Computed values

| Formula | Symmetry | System | Method | Remark | Result |
|---|---|---|---|---|---|
| Cl-terminated Si(100)-(2×1) (one Cl per dimer atom) | - | etch step ClF3(g) → ClF (near the surface, with no covalent bond to it) + F (held as an anion, near the surface but with no covalent bond to it) + F (on the site's own Si), with the surface's Si-Si parted (the first reaction of ClF3 near the Si-Si dimer bond of (*Si)2(*SiCl)SiCl), 1.18 nm² supercell | RPBE//r2SCAN+rVV10 | not checked against measurements; the path was followed in a higher electronic state | reaction energy (from the separated reactants to the product) 0.02 eV |
| (100) face of bare copper | - | ordered monolayer of the thiol C6HF5S (R-SH → RS* + ½ H2, R = pentafluorophenyl), 2.63 molecules per square nanometre, with 1 in the computational cell | optB88-vdW on rev-vdW-DF2 geometries | not checked against measurements; without the metal adatoms that real thiolates bind | reaction energy per molecule (from the uncoated surface and the gas, negative if favourable) -1.68 eV |
| amorphous Ga2O3 | - | Ga atom (bonded to 4 O and 1 H; to 4 O without the defect; 1.78 Å from the defect) at interstitial H (charge -1; as H on metal; nearest metals Ga at 1.6 Å, Ga at 1.8 Å, Ga at 2.8 Å, Ga at 2.9 Å and Ga at 3.0 Å) | HSE06 on r2SCAN geometries | such values missed their lab check; a learned potential made the glass; usually not the lowest form at this charge | quadrupole coupling C_Q of ⁷¹Ga -21.7 MHz |
| an N vacancy with added H and F near the interface of Al2O3 on GaN(0001) | - | 1.5 Å into the GaN from interface 1, the Ga face, (0001), of GaN against Al2O3 | HISS | one site in one model; includes a wider rearrangement of the stack; an unsure charge correction; not checked against measurements | binding energy (positive if bound) relative to a free H atom and a free F atom (charge -3 before and after) 7.81 eV |
| quartz-type GeO2 | - | hafnium-nitrogen pair (Hf_Ge–N_O), charge +1, spin 1, about C1 symmetry, nucleus: O with 2 Ge at 1.73 to 1.74 Å, 2.7 Å from the atom with the most spin | r2SCAN on HSE06 geometries | - | quadrupole coupling eQVzz/h of ¹⁷O -7.29 MHz; net spin on the atom (in its Voronoi cell) 0.029 electrons |
| a-In–Ga–Zn–O with cation ratio In:Ga:Zn = 1:3:6 | - | O atom (bonded to 2 Ga and 1 Zn at 1.87 to 1.97 Å), pristine structure from quench run 7 | LAK on r2SCAN geometries | such values missed their lab check; a learned potential made the glass; the sign means little, as η is near 1 | quadrupole coupling C_Q of ¹⁷O 3.68 MHz |
| indium gallium oxide (amorphous, 2 In per 1 Ga) | - | O atom (neighbours Ga at 1.81 Å (which has 4 O), In at 2.05 Å (6 O), In at 2.08 Å (6 O); 3.52 Å from the defect) at an O vacancy (charge +2; the missing O was bonded to 2 In and 1 Ga; nearest metals Ga at 1.9 Å, In at 2.5 Å, In at 2.8 Å, In at 3.2 Å and In at 3.6 Å), smeared by 1 eV, energy axis anchored to the peak position measured for ZnO | r2SCAN with a full core hole | not checked against measurements; a learned potential made the glass; includes a lasting rearrangement of the glass | peak cross-section of the O K-edge absorption (1st of 2 peaks) 0.96 Mb; peak cross-section of the O K-edge absorption (2nd of 2 peaks) 0.88 Mb |
| reaction Ir(EtCp)(chd)* → Ir(cyclo[CH2CHCHCHCHCH])(EtCp)* + H* on Ir(111) precovered with 1.2 (EtCp) per nm² | - | 1.61 nm² cell, chd: 1,3-cyclohexadiene | RPBE//rev-vdW-DF2 | the reactant is unbound in this method, so this means little | activation barrier from the adsorbed reactant 0.22 eV |
| Pb monomer on monolayer WS2 | - | - | transition-state theory on HSE06//r2SCAN+rVV10 with r2SCAN+rVV10's prefactor | the same calculation in r2SCAN+rVV10 missed its lab check on barriers | rate per path of hopping in the easiest direction (25 °C) 1e+07 s⁻¹; rate per path of hopping in the easiest direction (100 °C) 9e+07 s⁻¹; rate per path of hopping in the easiest direction (250 °C) 1.1e+09 s⁻¹; rate per path of hopping in the easiest direction (400 °C) 4.4e+09 s⁻¹ |
| cubic ScAl | Pm-3m, #221 | suspended 1.08 nm diameter [100]-oriented nanowire, 16 atoms/cell, cell formula Al8Sc8 | r2SCAN | magnetic here, unlike the bulk, perhaps spuriously; functionals differ widely on its moments; its moments gain little, and may vanish with more k-points | density of states at the Fermi level 0.450 states/(eV atom) |
| wurtzite GaN | - | magnesium-zinc pair (Mg_Ga–Zn_Ga), lowest-energy configuration for each charge state | r2SCAN | not checked against measurements | relaxation volume (charge -1, Fermi level at the valence band top) 4.3 Å³; relaxation volume (charge -1, Fermi level at the conduction band bottom) -1.4 Å³; slope of the formation energy with tensile biaxial strain in the (001) plane (charge -1, Fermi level at the valence band top) -27 meV/%; slope of the formation energy with tensile strain under uniaxial stress along [100] (charge -1, Fermi level at the valence band top, minimum over orientations) -33 meV/%; slope of the formation energy with tensile strain under uniaxial stress along [100] (charge -1, Fermi level at the valence band top, maximum over orientations) 33 meV/% |
| a-In–Ga–Zn–O with cation ratio In:Ga:Zn = 1:4:1 | - | In atom (bonded to 6 O; 3.90 Å from the defect) at interstitial H (charge -1; as H on metal; nearest metals Ga at 1.6 Å, Zn at 1.8 Å, Ga at 2.8 Å, Ga at 2.9 Å and Ga at 3.0 Å) | r2SCAN | such values missed their lab check, which had only other elements; a learned potential made the glass; usually not the lowest form at this charge | quadrupole coupling C_Q of ¹¹⁵In 62 MHz; field-gradient asymmetry η 0.52 |
| clean AlSb(110) | - | reaction AsH2C(CH3)3(g) → AsHC(CH3)3* + H* (dissociative adsorption; AsHC(CH3)3 goes to the Al atom and H to the Sb atom) at two bonded surface atoms (bare Al and bare Sb), 1.61 nm² cell | rev-vdW-DF2//r2SCAN+rVV10 | r2SCAN+rVV10 missed its lab check on barriers | activation barrier (from the adsorbed state) 1.18 eV; transition-state energy (relative to the separated reactants) 0.21 eV; reverse barrier 0.69 eV |
| the reaction Ru(Me-amd)2(CO)2* → Ru(CH3NC(CH3)NCH2)(Me-amd)(CO)2* + H* on Ru(10-15) precovered with 5.9 O per nm² | - | 1.69 nm² cell, Me-amd: N,N'-dimethylacetamidinate | rev-vdW-DF2 | this method missed its lab check on clean surfaces' barriers; the layer rearranges into a higher form than its reference, and a lower one may exist; the search may have missed a lower arrangement of the layer; it binds differently on the clean surface | energy of the transition state less that on the clean surface, both relative to the gas 2.15 eV |
| Al substituting for In, with F added, near the a-HfO2/a-In2O3 interface | - | z = 0.3 Å into amorphous In2O3, with z = 0 at interface 1 | HISS | one site in one model; the passivant doesn't stay bonded at the defect; its depth differs with its charge; the same calculation in HSE06 missed its lab check | transition level above valence band of amorphous In2O3 (0/-1) 1.45 eV |
| a-In–Ga–Zn–O with cation ratio In:Ga:Zn = 3:2:1 | - | H atom (of a hydroxyl; nearest O at 1.001 and 1.53 Å; its O has In at 2.14 Å (which has 5 O), In at 2.20 Å (6 O)) at interstitial H (charge -1; as a hydroxyl; nearest metals Ga at 2.3 Å, In at 2.3 Å, In at 2.6 Å, In at 2.9 Å and Ga at 2.9 Å) | LAK on r2SCAN geometries | such values missed their lab check, which had only other elements; a learned potential made the glass; it may ionize in a larger cell; metals trap two of the electrons, and in HSE06 such forms are almost never as stable as charge +1 | quadrupole coupling C_Q of ²H 0.179 MHz; field-gradient asymmetry η 0.21 |
| reaction N2H4* → 2 NH2* on Mo(321) precovered with 1.2 PhEt per nm² | - | 1.67 nm² cell, PhEt: ethylbenzene | harmonic transition-state theory on optB88-vdW//rev-vdW-DF2 | the same calculation in rev-vdW-DF2 missed its lab check on clean surfaces' barriers; any barrier to entering the layer is left out | log10 of the reaction probability per collision from the gas (300 °C, if the layer doesn't block it) 0.0 |
| O vacancy near the amorphous La2O3/amorphous SiO2 interface | - | 3.1 Å into the amorphous La2O3 from interface 1, site bonded to 4 La, E_F at the VBM of amorphous La2O3, vs. O2 molecules | HISS | one site in one model; a charge may be bound only by the small cell; not checked against measurements | formation energy (charge -1) 11.06 eV |
| an O vacancy with added NH near the interface of amorphous Al2O3 on amorphous SiO2 | - | 0.6 Å into the amorphous Al2O3 from interface 1 | HISS | one site in one model; not checked against measurements | binding energy (positive if bound) relative to a free NH radical (charge +1 before and after) 5.21 eV; binding energy (positive if bound) relative to a free NH radical (charge 0 before and after) 6.10 eV; binding energy (positive if bound) relative to a free NH radical (Fermi level at the CBM of amorphous Al2O3) 6.10 eV |
| hydroxylated m-ZrO2(-111) (2.3 terminal OH, 2.3 bridging OH and 2.3 H2O per nm²) | - | reaction O-H* + Ti(NMe2)4 → O-Ti(NMe2)3* + HNMe2 (first ligand exchange), surface cell area 1.33 nm² | transition-state theory on r2SCAN+rVV10 | this method missed its lab check on barriers; a barrierless path may exist; a lower path may exist | log10 of the rate constant of crossing the barrier in s⁻¹ (from the adsorbed state, 100 °C) 11.2; log10 of the rate constant of crossing the barrier in s⁻¹ (from the adsorbed state, 200 °C) 11.5; log10 of the rate constant of crossing the barrier in s⁻¹ (from the adsorbed state, 300 °C) 11.6; log10 of the rate constant of crossing the barrier in s⁻¹ (from the adsorbed state, 400 °C) 11.8 |
| antiparallel bilayer of CdI2-type ZnBr2 on ZrSe2 sliding from AbC AcB to AbC BaC stacking | - | stacking written from the bottom layer up, anion sites capitalized, lattice mismatch fully accommodated by strain | rev-vdW-DF2 | not checked against measurements | lattice constant 3.759 Å; change in the electrostatic potential step (vacuum above minus below) -82.0 mV; switchable 2D polarization (half the magnitude of the change in the vertical dipole per area) 0.363 pC/m |
| Si–Sb bond cleavage in SiF3–SbH2 (cluster model of Sb-doped Si) by aqueous HF2⁻ | - | 3 additional explicit water molecules, 1 M etchant, associative mechanism | ωB97M-V/SMD//B3LYP-D4 | this method missed its lab check | Gibbs energy of the reactant complex relative to the separated reactants (25 °C) 24.5 kJ/mol; Gibbs energy of the first transition state relative to the separated reactants (Si-F forms, 25 °C) 25.4 kJ/mol; Gibbs energy of the first intermediate relative to the separated reactants (adduct, 25 °C) -8.8 kJ/mol; Gibbs energy of the second transition state relative to the separated reactants (Si-F forms and H transfer, 25 °C) 10.9 kJ/mol; Gibbs energy of the second intermediate relative to the separated reactants (adduct, 25 °C) -8.1 kJ/mol; Gibbs energy of the third intermediate relative to the separated reactants (with the bond broken and a new group on the center, 25 °C) -14.3 kJ/mol |
| amorphous ZrO2 on an amorphous Al2O3 substrate | - | Zr atom (bonded to 6 O at 1.94 to 2.64 Å; 2.1 Å from the defect's centre; 4.6 Å into the amorphous ZrO2 from the interface) at an O vacancy (charge +1; spin moment 1 μB; 5.7 Å into the amorphous ZrO2 from the interface) in a stack | PBEsol ΔSCF on HSE06 geometries | atoms' shifts narrowly missed their lab check; one small model of the interface | initial-state part of the Zr 3d shift (relative to the same atom without the defect) 0.05 eV |
| rock-salt GaN co-doped with 6.25 at.% Mg and 2.08 at.% Mo (cation basis) | - | zero pressure, one Ga44Mg3MoN48 SQS | HSE06 on r2SCAN+rVV10 geometries | not checked against measurements | highest filled level relative to the wurtzite phase's (aligned at the anions) -0.03 eV; lowest empty level relative to the wurtzite phase's (aligned at the anions) 0.04 eV |
| hydroxylated α-quartz SiO2(0001) (9.7 geminal silanols/nm²) | - | etch step (*O)2SiF2 + HCl(g) + NH3(g) → (*O)SiClF2 + *OH + NH3(g) (HCl breaking the Si-O back bond, with NH3 as the proton's relay), 1.44 nm² supercell | RPBE//r2SCAN+rVV10 | not checked against measurements | reaction energy (from the separated reactants to the separated products) 1.16 eV; reaction energy (from the separated reactants to the separated products, at the best site found) 0.72 eV; reaction energy (from the separated reactants to the adsorbed products, before desorption) 1.13 eV |
| fluorinated rutile TiO2(110), with 5.2 terminal F and 5.2 bridging F per nm² | - | surface Ti atom (bonded to 4 O and 2 F, and to O of the adsorbate; 1.5 Å below the adsorbate-free surface's top heavy atom) beside intact adsorbed MeOH, coverage 0.87 per nm² | r2SCAN on r2SCAN+rVV10 geometries | one of several forms of this termination; the surface is metastable, as it has a lower form; less sure, as electrons probably drifted into a level that the hole pulls down | Bader charge of Ti (with the core hole, counting its charge) 2.13 e |
| ZnTe | F-43m | Al on Zn's site, charge +1, Td symmetry | PBEsol at r2SCAN's lattice | - | mean distance from Al to 4 Te neighbours (for the defect's Al, 64-site cell, one k-point) 2.661 Å |
| O + AlH(CH3)2 → OH + AlH(CH2)(CH3) (abstraction, gas phase) | - | - | CCSD(T)//ωB97X-D3(BJ) | - | reaction enthalpy at 298 K -17.2 kJ/mol |
| a-In–Ga–Zn–O with cation ratio In:Ga:Zn = 1:2:1 | - | O atom (bonded to 1 In, 1 Ga and 1 Zn; 2.90 Å from the defect) at an O vacancy (charge 0; the missing O was bonded to 1 In and 2 Ga; nearest metals Ga at 1.5 Å, Ga at 1.6 Å, In at 2.3 Å, Zn at 2.9 Å and Zn at 2.9 Å) | r2SCAN | not checked against measurements; a learned potential made the glass; with the core hole its sign may differ | initial-state O 1s binding-energy shift (relative to its element's mean in the defect-free film) -0.21 eV; initial-state O 1s binding-energy shift (relative to the same atom without the defect) -0.19 eV |
| orthorhombic HfO2 | Pca2_1, #29 | substitutional carbon on the oxygen site (C_O), O site type: 3 × Hf at mean 2.10 Å, spin polarization 0 μB at q = 0 and 1 μB at q = -1, metastable minimum used for q = -1 | HSE06 | - | mass-weighted displacement ΔQ between the charge states (0/-1) 5.91 amu^½ Å; largest displacement of an atom between the charge states (0/-1) 0.63 Å |
| H in place of one Ir atom 0.8 Å below the Si-terminated IrSi(011) surface | - | axes b < a < c, H sits at the side of the vacancy, whose formation is included | RPBE on rescaled rev-vdW-DF2 geometries | the same calculation in rev-vdW-DF2 missed its lab check on pure metals; metastable, as the impurity lies lower away from the site | substitution energy (H taken from gaseous ½ H2, Ir returned to solid Ir) 1.33 eV; segregation energy (from the like site 3.5 Å deep, negative if this site is favored) -0.29 eV |
| 4H-SiC | P6_3mc, #186 | substitutional vanadium on the silicon site next to an interstitial fluorine atom, 4H polytype, charge -2, spin 1, on the hexagonal site of Si, about Cs symmetry, nucleus: F with 2 Si at 1.86 Å and 1 V at 1.92 Å, part of the defect, 1.92 Å from the atom with the most spin | r2SCAN on HSE06 geometries | in a test radical the isotropic part was over 25% off the all-electron value | isotropic ¹⁹F hyperfine coupling a 6.14 MHz; axial ¹⁹F hyperfine coupling b (A∥ = a + 2b) 5.13 MHz |